Calculated properties

Formula	Symmetry	Case	Method	Remark	Defect formation enthalpy ΔH_f [eV]
As4LaY3	Cmmm	neutral As(i), 48-atom cell, from the pure elements	PET-OMAD-S (machine-learned potential)	-	2.3
Ba3Ge16Ir4	Fmmm	neutral Va(Ge) (site 1 of 4), 46-atom cell, from the pure elements	rev-vdW-DF2	doubtful: it includes the strain energy of another functional's geometry	0.5
TaMoSe4	-	neutral Mo-on-Ta antisite in a sheet, 36-atom cell, from the pure elements	DFT (r2SCAN)	-	0.5
Ba2O5Ti2	P4/mmm	neutral Ba(Ti), 36-atom cell, from the pure elements	r²SCAN+SOC	doubtful: it includes the strain energy of another functional's geometry	2.2
Br4Cl2Cs2Ru	I4/mmm	neutral Va(Cl), 36-atom cell, from the pure elements	SevenNet-0+D3(BJ) (machine-learned potential)	doubtful: it relaxed to a cell whose proportions differ from the given one's by over 8%	1.3
ordered In0.25Ga0.75S	R3m	neutral Ga(i), 32-atom cell, from the pure elements	r²SCAN+D3(BJ)-ATM	-	2.2
AuCu2Mg	P4/mmm	neutral Va(Au), 32-atom cell, from the pure elements	PET-MAD-S 1.6 (machine-learned potential)	-	1.7
Ag4Ba2BiSn3	P-4m2	neutral Ag(Sn) (5-fold site), 30-atom cell, from the pure elements	r²SCAN+SOC	doubtful: it includes the strain energy of another functional's geometry	0.8
LaMg2Pt2	P4/mmm	neutral Va(Mg), 30-atom cell, from the pure elements	DFT (r2SCAN)	-	1.5
F5OTiTl3	P1	neutral Va(Tl) (site 3 of 3), 30-atom cell, from the pure elements	DFT-PBEsol	-	2.3
PtSc6Se5	C2/m	neutral Va(Se) (site 3 of 3), 36-atom cell, from the pure elements	MACE-MPA-0 (machine-learned potential)	-	3.8
Zr6IrSb2	P31m	neutral Sb vacancy, 27-atom cell, from the pure elements	DFT (r2SCAN)	-	4.6
BGa2N3	Imm2	neutral Ga(N) (next to 1 B), 30-atom cell, from the pure elements	PET-OMat-S (machine-learned potential)	-	6.6
CdGaInO4	Cm	neutral Va(In) (6-fold site), 28-atom cell, from the pure elements	BEEF-vdW	doubtful: it includes the strain energy of another functional's geometry	7.0
AsGdOZn	P4/nmm	neutral Zn(As), 32-atom cell, from the pure elements	BEEF-vdW	doubtful: it includes the strain energy of another functional's geometry	2.1
AgHfPd14	P4/mmm	neutral Va(Pd) (site 3 of 5), 32-atom cell, from the pure elements	DFT (r2SCAN)	-	1.5
C6NbTa5	P-3m1	neutral B(i), 48-atom cell, from the pure elements	DFT-PBEsol	-	3.3
AuCdCsSe2	C2/m	neutral Va(Au), 30-atom cell, from the pure elements	DFT (r2SCAN)	-	1.4
FeTeTi	F-43m	neutral Te(Ti), 48-atom cell, from the pure elements	MS-PBEl	doubtful: it includes the strain energy of another functional's geometry	3.4
Ba2SiS4	Ama2	neutral Ba vacancy (6-fold site), 28-atom cell, from the pure elements	hybrid DFT (HSE06)	-	7.3
KLa2O6Ta	C2/m	neutral Va(K), 40-atom cell, from the pure elements	r²SCAN+D3(BJ)	doubtful: it includes the strain energy of another functional's geometry	4.6
AlLa2Pt4Zn3	P-4m2	neutral La(Pt) (site 2 of 3), 30-atom cell, from the pure elements	DFT-PBEsol	-	2.1
Sn3Si7	Imm2	neutral Si vacancy (site 1 of 7), 30-atom cell, Sn-rich	DFT (r2SCAN)	-	3.6
AlAu2InPd2Ti2	P-4m2	neutral Al(Pd), 32-atom cell, from the pure elements	DFT (r2SCAN)	-	1.2
C2Nb3	R-3c	neutral H(i), 40-atom cell, C-rich	hybrid DFT (HSE06)	doubtful: it includes the strain energy of another functional's geometry	-0.2
Hg3Se2Te2Zn	R3m	neutral Hg(Se) (next to 1 Hg and 3 Zn), 32-atom cell, from the pure elements	DFT-PBEsol	-	2.1
O6PbSnTi2	Amm2	neutral H(i), 30-atom cell, from the pure elements	DFT-PBEsol	-	1.0
BiLa14Mg	P4/mmm	neutral Bi(La) (site 4 of 5), 32-atom cell, from the pure elements	DFT (r2SCAN)	-	-1.9
Cd2Cs3Pb2Rb	Pm	neutral Va(Pb) (site 2 of 2), 32-atom cell, from the pure elements	hybrid DFT (HSE06)	doubtful: it includes the strain energy of another functional's geometry	1.7
ordered Cd0.25Hg0.75Te	P-4m2	neutral Va(Hg) (site 2 of 2), 32-atom cell, from the pure elements	PET-MAD-S 1.6 (machine-learned potential)	-	1.4
Ge2BiSb3Te8	Cm	neutral Te vacancy (site 7 of 8), 42-atom cell, from the pure elements	DFT (LDA)	doubtful: it includes the strain energy of another functional's geometry	1.8
Ca6Se8Zr	Fm-3m	neutral H(i), 30-atom cell, from the pure elements	vdW-DF-cx	doubtful: it includes the strain energy of another functional's geometry	1.7